Computed values

Crystal & Symmetry & System & Theory & Seebeck coefficient (1e+18 cm⁻³ doping, 300 K) [uV/K] & Seebeck coefficient (1e+19 cm⁻³ doping, 300 K) [uV/K] & Seebeck coefficient (1e+20 cm⁻³ doping, 300 K) [uV/K] & Seebeck coefficient (1e+21 cm⁻³ doping, 300 K) [uV/K] \\
\hline
silver tantalate & P4/mbm & free holes & r2SCAN with spin–orbit coupling & 575 & 379 & 197 & 108 \\